Computed values

Task: estimate the CCSD(T) embedded in RPA+ result for interstitial Ni diffusion in hafnium silicate (zircon-type, q = 0) (remark: this method missed its lab check).
Answer: barrier height for migration in the [0 0 1] direction 0.13 eV

Q: What does CCSD(T) embedded in RPA+ give for interstitial B diffusion in YAG (garnet, q = +3) (remark: this method missed its lab check)?
A: The migration energy Em for 3D transport is 1.32 eV.

Task: estimate the RPA+ on HSE06's orbitals result for interstitial S diffusion in carbon (diamond-cubic, q = 0) (remark: HSE06's own value at that k-point differs by 0.47 eV from that with the cell's usual sampling, so the defect's levels disperse or its state differs).
Answer: migration energy Em for 3D transport 3.73 eV

Q: What does RPA+ on r2SCAN's orbitals give for interstitial Co diffusion in ordered Si₀.₅Ge₀.₅ (ordered zinc-blende, q = +1, unpaired electrons: 2)?
A: The migration energy Em for 3D transport is 0.65 eV.

Task: estimate the r²SCAN result for interstitial Ga diffusion in tetragonal tin dioxide (space group #136) (rutile, q = +3).
Answer: ΔEm ([0 0 1] direction) 0.14 eV and activation barrier for 3D migration (upper bound) 2.01 eV

Task: estimate the r²SCAN result for As migration by the interstitial mechanism in HfZrO4 (space group Pc) (ordered ferroelectric, charge +5).
Answer: ΔEm ([1 0 0] direction) 2.52 eV, upper bound on the migration barrier in the (0 1 0) plane 2.97 eV and activation barrier for 3D migration (upper bound) 3.85 eV

Task: estimate the r²SCAN result for Ag migration by the interstitial mechanism in GaAs (zinc-blende, charge +1).
Answer: migration energy Em for 3D transport 0.28 eV

Q: What does r²SCAN give for interstitial P diffusion in hexagonal boron nitride (space group #194) (hexagonal, q = +1, unpaired electrons: 2)?
A: The migration barrier in the (0 0 1) plane is 0.11 eV.

Task: estimate the HSE06 on a learned potential's paths result for interstitial S diffusion in orthorhombic CdBeS₂ (space group #26) (path: the easiest).
Answer: E_mig 0.68 eV

Task: estimate the HSE06 result for interstitial Hf diffusion in rhombohedral yttrium oxyfluoride (space group #166) (rhombohedral, q = +2, unpaired electrons: 2) (remark: If the spin changes on the way, to 0 unpaired electrons, the barrier in r2SCAN could be as low as 3.91 eV).
Answer: migration barrier in the (0 0 1) plane 4.03 eV

Task: estimate the RPA+ on r2SCAN's orbitals result for Ar migration by the interstitial mechanism in GeO2 (α-quartz, charge 0) (remark: this method missed its lab check).
Answer: barrier height for migration in the [0 0 1] direction 0.25 eV

Q: What does r²SCAN give for Au migration by the interstitial mechanism in TiO2 (space group P42/mnm) (rutile, charge +1)?
A: The ΔEm ([0 0 1] direction) is 0.70 eV and the activation barrier for 3D migration (upper bound) is 0.98 eV.

Task: estimate the HSE06 result for interstitial N diffusion in beryllium oxide (wurtzite, q = -1) (remark: this method missed its lab check).
Answer: migration energy Em for 3D transport 1.89 eV

Task: estimate the RPA+ on HSE06's orbitals result for diffusion of P-site Se via P vacancies in indium phosphide (zinc-blende, q = 0) (remark: The program warned of gap_may_close; this method missed its lab check).
Answer: migration energy Em for 3D transport 2.22 eV

Task: estimate the r²SCAN result for interstitial Ta diffusion in cubic zinc telluride (space group #216) (zinc-blende, q = +2, unpaired electrons: 3) (remark: The search reached its limit of time before it had tried every likely hop, so a lower path is likelier than usual; If the spin changes on the way, to 1 unpaired electrons, the barrier in r2SCAN could be as low as 1.74 eV).
Answer: migration barrier for 3D percolation 1.87 eV

Task: estimate the r²SCAN result for Al vacancy diffusion in aluminum nitride (wurtzite, q = -3) (remark: not checked against measurements).
Answer: barrier height for a single migration step of 3.11 Å (second-shortest distance) 2.17 eV

Task: estimate the r2SCAN on a learned potential's paths result for Re vacancy diffusion in hcp rhenium (space group #194) (path: the easiest).
Answer: E_mig 1.09 eV

Q: What does HSE06 give for interstitial S diffusion in hexagonal tungsten diselenide (space group #194) (bulk 2H, q = 0)?
A: The migration barrier in the (0 0 1) plane is 0.69 eV.

Q: What does HSE06 give for interstitial As diffusion in tetragonal zirconium silicate (space group #141) (zircon-type, q = -1)?
A: The ΔEm ([0 0 1] direction) is 0.61 eV.

Task: estimate the HSE06 result for interstitial Fe diffusion in monoclinic zirconia (space group #14) (monoclinic, q = +3, unpaired electrons: 3) (remark: If the spin changes on the way, to 5 unpaired electrons, the barrier in r2SCAN could be as low as 2.87 eV; If the spin changes on the way, to 5 unpaired electrons, the barrier in HSE06 could be as low as 2.59 eV).
Answer: ΔEm ([1 0 1] direction) 2.95 eV

Task: estimate the RPA+ on HSE06's orbitals result for interstitial W diffusion in yttrium fluoride (orthorhombic, q = +2, unpaired electrons: 2) (remark: this method missed its lab check).
Answer: barrier height for migration in the [0 1 0] direction 1.90 eV

Task: estimate the r2SCAN+rVV10 on a learned potential's paths result for interstitial In diffusion in cubic ordered InSb₀.₇₅As₀.₂₅ (space group #215) (path: the easiest).
Answer: E_mig 0.82 eV

Task: estimate the HSE06 result for interstitial F diffusion in rhombohedral lanthanum aluminate (space group #167) (rhombohedral, q = -1).
Answer: migration barrier for 3D percolation 0.74 eV

Q: What does HSE06 give for diffusion of Al-site Mg via Al vacancies in alumina (corundum, q = -4) (remark: 1 of the search's elastic bands or relaxations gave no result, which could hide a lower path; The guest and the vacancy have formal charges of one sign, so they may repel, and be kept together only by the definition; this method missed its lab check)?
A: The migration barrier in the (0 0 1) plane is 2.49 eV.